First-principles data

[LDA] CoNi3Si8 (Cmmm), neutral Ni vacancy (site 2 of 2), 24-atom cell: density of states within about 0.4 eV of the Fermi level = 0.258 states/eV per atom
[r2SCAN] CaAuCu4 (F-43m), neutral N interstitial, 24-atom cell: density of states within about 0.4 eV of the Fermi level = 0.329 states/eV per atom
[LAK] LaRhAl₁₁ (No. 2), neutral Al-site vacancy (next to 10 Al), 26-site supercell: density of states within about 0.4 eV of the Fermi level = 0.361 states/eV per atom
[optB88-vdW] SrMg₂YAu₄ (No. 166), neutral Au-on-Mg antisite defect, 32-site supercell: density of states within about 0.4 eV of the Fermi level = 0.472 states/eV per atom